{"compound": "CaPO3F·2H2O", "space_group": "P-1", "method": "r2SCAN+rVV10", "in-plane me* [m0]": 0.53, "electron DOS effective mass [m0]": 0.53, "CB effective density of states at room temperature [cm^-3]": 9.7e+18, "energy distance from the lowest conduction band to the next [eV]": 2.01, "mh [m0]": 8.2, "mh* (∥ layers) [m0]": 6.4}
{"compound": "Bi2 Hg1 O4", "space_group": "C2/m", "method": "r2SCAN+rVV10", "in-plane me* [m0]": 0.65, "electron DOS effective mass [m0]": 1.2, "CB effective density of states at room temperature [cm^-3]": 3.3e+19, "energy distance from the lowest conduction band to the next [eV]": 0.26, "mh [m0]": 1.2, "mh* (∥ layers) [m0]": 1.2}
{"compound": "Cl6 Pa1 Sr1", "space_group": "C2/m", "method": "r2SCAN+rVV10", "in-plane me* [m0]": 5.8, "electron DOS effective mass [m0]": 6.8, "CB effective density of states at room temperature [cm^-3]": 4.5e+20, "CB1–CB2 separation within the CBM spin channel [eV]": 0.02, "energy of the opposite-spin conduction band minimum above the CBM [eV]": 0.43, "mdh* [m0]": 21}
{"compound": "Ag2 Cl5 Cu2", "space_group": "P2_1/m", "method": "r2SCAN+rVV10", "in-plane me* [m0]": 5.1, "electron DOS effective mass [m0]": 7.3, "CB effective density of states at room temperature [cm^-3]": 5e+20, "CB1–CB2 separation within the CBM spin channel [eV]": 0.00, "mh [m0]": 1.7, "mh* (∥ layers) [m0]": 1.2}
{"compound": "PbIn2I2Cl2", "space_group": "C2/m", "method": "r2SCAN+rVV10", "in-plane me* [m0]": 0.55, "electron DOS effective mass [m0]": 1.1, "CB effective density of states at room temperature [cm^-3]": 2.7e+19, "energy distance from the lowest conduction band to the next [eV]": 1.20, "mh [m0]": 0.56, "mh* (∥ layers) [m0]": 0.47}
{"compound": "Cl4 H1 Mn1", "space_group": "C2/c", "method": "r2SCAN+U+rVV10", "in-plane me* [m0]": 1.9, "electron DOS effective mass [m0]": 5.2, "CB effective density of states at room temperature [cm^-3]": 3e+20, "CB1–CB2 separation within the CBM spin channel [eV]": 0.00, "mh [m0]": 8.7, "mh* (∥ layers) [m0]": 5.9}
{"compound": "monoclinic GeAs", "space_group": "C2/m", "method": "r2SCAN+rVV10", "in-plane me* [m0]": 0.13, "electron DOS effective mass [m0]": 0.17, "CB effective density of states at room temperature [cm^-3]": 1.8e+18, "energy distance from the lowest conduction band to the next [eV]": 0.14, "mh [m0]": 0.35, "mh* (∥ layers) [m0]": 0.51}
{"compound": "LiNb6Cl19", "space_group": "Pmma", "method": "r2SCAN+rVV10", "in-plane me* [m0]": 12, "electron DOS effective mass [m0]": 7.1, "CB effective density of states at room temperature [cm^-3]": 4.7e+20, "energy distance from the lowest conduction band to the next [eV]": 0.00, "mh [m0]": 5.2, "mh* (∥ layers) [m0]": 5.2}
{"compound": "C22H24O16Sm2", "space_group": "P-1", "method": "r2SCAN+rVV10", "in-plane me* [m0]": 7.7, "electron DOS effective mass [m0]": 6.8, "CB effective density of states at room temperature [cm^-3]": 4.5e+20, "energy distance from the lowest conduction band to the next [eV]": 0.16, "mh [m0]": 14, "mh* (∥ layers) [m0]": 9.5}
{"compound": "Cl2 H2 Mg1", "space_group": "C2/m", "method": "r2SCAN+rVV10", "in-plane me* [m0]": 0.39, "electron DOS effective mass [m0]": 0.50, "CB effective density of states at room temperature [cm^-3]": 9e+18, "energy distance from the lowest conduction band to the next [eV]": 0.97, "mh [m0]": 4.1, "mh* (∥ layers) [m0]": 3.8}
{"compound": "KC6O3NH2Cl2", "space_group": "P-1", "method": "r2SCAN+rVV10", "in-plane me* [m0]": 11, "electron DOS effective mass [m0]": 6.9, "CB effective density of states at room temperature [cm^-3]": 4.6e+20, "energy distance from the lowest conduction band to the next [eV]": 0.01, "mh [m0]": 2.3, "mh* (∥ layers) [m0]": 1.5}
{"compound": "Br1 In1 O1", "space_group": "Pmmn", "method": "r2SCAN+rVV10", "in-plane me* [m0]": 0.28, "electron DOS effective mass [m0]": 0.28, "CB effective density of states at room temperature [cm^-3]": 3.8e+18, "energy distance from the lowest conduction band to the next [eV]": 2.47, "mh [m0]": 1.2, "mh* (∥ layers) [m0]": 0.86}
{"compound": "Cl1 Mg1 S2 Sb1", "space_group": "C2/m", "method": "r2SCAN+rVV10", "in-plane me* [m0]": 0.33, "electron DOS effective mass [m0]": 0.90, "CB effective density of states at room temperature [cm^-3]": 2.2e+19, "energy distance from the lowest conduction band to the next [eV]": 0.46, "mh [m0]": 2.0, "mh* (∥ layers) [m0]": 1.6}
{"compound": "AuSBr", "space_group": "P21/c", "method": "r2SCAN+rVV10", "in-plane me* [m0]": 1.1, "electron DOS effective mass [m0]": 3.8, "CB effective density of states at room temperature [cm^-3]": 1.9e+20, "energy distance from the lowest conduction band to the next [eV]": 0.00, "mh [m0]": 1.6, "mh* (∥ layers) [m0]": 1.5}
{"compound": "C16H22CdN4O8", "space_group": "P-1", "method": "r2SCAN+rVV10", "in-plane me* [m0]": 1.7, "electron DOS effective mass [m0]": 3.2, "CB effective density of states at room temperature [cm^-3]": 1.5e+20, "energy distance from the lowest conduction band to the next [eV]": 1.30, "mh [m0]": 3.1, "mh* (∥ layers) [m0]": 3.2}
{"compound": "PbInS2Br", "space_group": "P21/m", "method": "r2SCAN+rVV10", "in-plane me* [m0]": 0.38, "electron DOS effective mass [m0]": 0.81, "CB effective density of states at room temperature [cm^-3]": 1.8e+19, "energy distance from the lowest conduction band to the next [eV]": 0.61, "mh [m0]": 0.63, "mh* (∥ layers) [m0]": 0.42}
{"compound": "Br8 Rb2 Zr1", "space_group": "C2/m", "method": "r2SCAN+rVV10", "in-plane me* [m0]": 0.97, "electron DOS effective mass [m0]": 9.3, "CB effective density of states at room temperature [cm^-3]": 7.2e+20, "energy distance from the lowest conduction band to the next [eV]": 0.78, "mh [m0]": 2.0, "mh* (∥ layers) [m0]": 8.0}
{"compound": "Bi7 La2 O14", "space_group": "P1", "method": "r2SCAN meta-GGA", "in-plane me* [m0]": 3.4, "electron DOS effective mass [m0]": 6.3, "CB effective density of states at room temperature [cm^-3]": 4e+20, "CB1–CB2 separation within the CBM spin channel [eV]": 2.31, "mh [m0]": 5.0, "mh* (∥ layers) [m0]": 3.5}
{"compound": "Cl2 Cr1 Fe1 O2", "space_group": "Pmm2", "method": "r2SCAN+U+rVV10", "in-plane me* [m0]": 6.1, "electron DOS effective mass [m0]": 9.1, "CB effective density of states at room temperature [cm^-3]": 6.8e+20, "CB1–CB2 separation within the CBM spin channel [eV]": 0.06, "energy of the opposite-spin conduction band minimum above the CBM [eV]": 0.06, "mh [m0]": 1.4}
{"compound": "Cr1 I4 V1", "space_group": "P-1", "method": "r2SCAN+U+rVV10", "in-plane me* [m0]": 22, "electron DOS effective mass [m0]": 12, "CB effective density of states at room temperature [cm^-3]": 1e+21, "CB1–CB2 separation within the CBM spin channel [eV]": 0.00, "mh [m0]": 2.4, "mh* (∥ layers) [m0]": 1.7}